First-principles data

When InSeBr (space group P2₁/m, No. 11) is calculated with rev-vdW-DF2, the lowest Γ-point phonon frequency excluding acoustic modes (imaginary reported as negative) is 35.33 1/cm.
We ran DFT-HSE06 on RbK4CuAs2 (space group R-3m) and found that its cell volume per atom is 32.1 Å³ per atom.
We ran DFT (LDA) on Ta₅Rh (space group Cmmm, No. 65) (+1% uniaxial strain along [100]) and found that its calculated Eg is 0.00 eV.
When K2AlF6 (space group P-3m1) is calculated with SevenNet-0 (machine-learned potential), the polycrystalline shear modulus in the Voigt-Reuss-Hill approximation is 12.91 GPa, the modulus of elasticity (Hill average) is 34.27 GPa, the single-crystal elastic constant C11 is 65.85 GPa, the single-crystal elastic constant C12 is 26.94 GPa, the single-crystal elastic constant C13 is 20.68 GPa and the single-crystal elastic constant C33 is 40.97 GPa.
When MgScRhPt (space group P42/mmc) is calculated with SG4, the density of states within about 0.4 eV of the Fermi energy is 0.291 states/eV per atom.
We ran WC on ZnInPO (space group Pmc21) (-2.25% uniaxial strain along [100], other dimensions held) and found that its density of states within about 0.2 eV of the Fermi energy is 0.090 states/eV per atom.
We ran rMGGAC on SeS (space group P1, No. 1) (+2% biaxial strain in the (001) plane) and found that its average electron effective mass is 0.94 m₀.
We ran SevenNet-l3i5+D3(BJ) (machine-learned potential) on SnS₂ (space group R3̄m, No. 166) (at 3 GPa) and found that its cell volume per atom is 21.2 Å³ per atom.
When Au₃AsSeS₂ (space group Cm, No. 8) is calculated with rev-vdW-DF2 (remark: doubtful: the gap is so narrow that the bands may be crossed or inverted), the calculated Eg is 0.02 eV.
We ran TASK on Mn₂CoSn₃ (space group Cmmm, No. 65) and found that its density of states within about 0.2 eV of the Fermi energy is 0.491 states/eV per atom, its near-EF spin polarization is -10.45 % and its highest spin moment of any atom is 3.482 μB.
We ran DFT (LDA) on HfTa2Te6 (space group C2/m) and found that its density of states within about 0.2 eV of the Fermi energy is 0.595 states/eV per atom.
We ran MS1 on Ag₂InNiF₈ (space group P2/m, No. 10) and found that its density of states within about 0.4 eV of the Fermi energy is 0.296 states/eV per atom, its near-EF spin polarization is 77.28 % and its highest spin moment of any atom is 1.464 μB.
When C₃H₃N₃S₃ (space group P1̄, No. 2) is calculated with rVV10, the lowest Γ-point phonon frequency excluding acoustic modes (imaginary reported as negative) is 22.94 1/cm.
When Zr₂FeIr₂CoAl₂ (space group P4̄m2, No. 115) (+0.5% uniaxial strain along [001]) is calculated with DFT-HSE06, the calculated Eg is 0.00 eV.
We ran revTPSS on Lu₃PBi₂ (space group P3̄m1, No. 164) (-1.5% biaxial strain in the (0001) plane) and found that its density of states within about 0.2 eV of the Fermi energy is 0.242 states/eV per atom.
When TiRh3B (space group Pm-3m) is calculated with DFT-PBEsol (remark: without LO-TO splitting), the ω_max(Γ) is 636 1/cm.
When La3Y2GaO9 (space group P3m1) is calculated with BEEF-vdW, the calculated lowest direct bandgap is 1.452 eV.
When Sc₈AsP₃Se₄ (space group R3̄m, No. 166) is calculated with DFT-r2SCAN, the cell volume per atom is 19.8 Å³ per atom.
We ran MACE-MPA-0 (machine-learned potential) on VWAs2 (space group Pmc21) (remark: without LO-TO splitting) and found that its ω_max(Γ) is 250 1/cm.
We ran DFT (LDA) on Ce₂HfO₆ (space group P3̄m1, No. 164) (-2% uniaxial strain along [0001]) and found that its hole conductivity effective mass (directional harmonic mean) is 1.635 m₀, its E_strain is 3.219 meV atom⁻¹ and its σ (uniaxial, tension positive) is -4.137 GPa.
When HfSnSe₂Te₂ (space group P3m1, No. 156) (at 1.5 GPa) is calculated with r2SCAN+rVV10, the density of states within about 0.2 eV of the Fermi energy is 0.153 states/eV per atom.
When VTe₃ (space group Cmcm, No. 63) is calculated with rev-vdW-DF2, the calculated Eg is 0.00 eV.
We ran DFT-r2SCAN on Cd5S2Se3 (space group I4/mmm) (remark: doubtful: the gap is so narrow that the bands may be crossed or inverted) and found that its calculated Eg is 0.13 eV.
When HfCo2Ni2Al3 (space group P-4m2) is calculated with DFT-r2SCAN, the formation energy per atom is -0.53 eV per atom.